{"compound": "LaAg5", "space_group": "P6/mmm", "method": "GGA-PBEsol", "DOS at EF [states/eV per atom]": 0.518}
{"compound": "TiSO5", "space_group": "Pnma", "method": "r²SCAN", "remark": "doubtful", "orientationally averaged effective hole mass (harmonic average) [m_0]": 1.629}
{"compound": "Y3In2Al2GaN8", "space_group": "Cm", "system": "-1.2% strain applied along the [100] axis", "method": "PET-OMAD-S (machine-learned potential)", "strain-induced change in total energy [meV per atom]": 1.471, "applied uniaxial stress (σ > 0 for tension) [GPa]": -3.352}
{"compound": "Al2O3", "space_group": "R3m", "system": "-2.4% strain applied along the [0001] axis", "method": "PBE+D4", "me* [m_0]": 0.37}
{"compound": "AgInAsCl", "space_group": "I212121", "method": "GGA-PBEsol", "remark": "doubtful: the gap is so narrow that the bands may be crossed or inverted", "calculated direct gap Eg,dir [eV]": 0.370}
{"compound": "TiPdSi2", "space_group": "Pmn21", "system": "+1% uniaxial strain along [001]", "method": "GGA-PBEsol", "lattice parameter a [Å]": 3.902, "unit-cell parameter b [Å]": 5.701, "unit-cell edge length c [Å]": 5.092, "ρ_calc [g/cc]": 6.170, "mean nearest-neighbor separation [Å]": 2.525, "minimum distance from Si to its nearest neighbors [Å]": 2.504}
{"compound": "fluorite TiO2", "space_group": "Fm-3m", "method": "GGA-PBEsol", "me* [m_0]": 0.68, "measured": "TiO2 (anatase, I41/amd): electron mass 1 m_e (smallest effective mass, slightly oxygen-deficient)"}
{"compound": "LaAu3SiAl", "space_group": "P2/m", "system": "-4.5% strain applied along the [100] axis", "method": "GGA-PBEsol", "mean density of states in a window of roughly ±0.2 eV centred on EF [states/eV per atom]": 0.353, "strain-induced change in total energy [meV per atom]": 17.52, "applied uniaxial stress (σ > 0 for tension) [GPa]": -6.719}